Q: What does r2SCAN+rVV10 give for the band of the antisymmetric Ge-Si stretch of SiH2 bonded to two Ge (one mode per cell) at the reacting site after the step SiH2(g) → SiH2* (at the two atoms of one dimer (bare Ge and bare Ge)) on clean Si(001)-(2×1) surface (2.4 nm² cell) (remark: not checked against measurements; this method's intensities are noisy on Si and Ge, and weak ones by twofold or more; the product may have lower forms; less sure, as it couples to atoms that were held)?
A: The out-of-plane IR intensity per cell is 0.1 km/mol.

Task: estimate the r2SCAN+rVV10 result for the band of the antisymmetric deformation of CH3 bonded to N (8 modes per cell) at the reacting site before the step O-Hf(C5H5)(NMe2)2* → O-HfH(C5H5)(NMe2)* + MeN=CH2 (earlier: HfCp(NMe2)3 binds at O-H and loses NMe2 as HNMe2) on hydroxylated α-cristobalite SiO2(101) (single silanols, 4.9 OH/nm²) (1.6 nm² cell) (remark: not checked against measurements).
Answer: out-of-plane IR intensity per cell 18 km/mol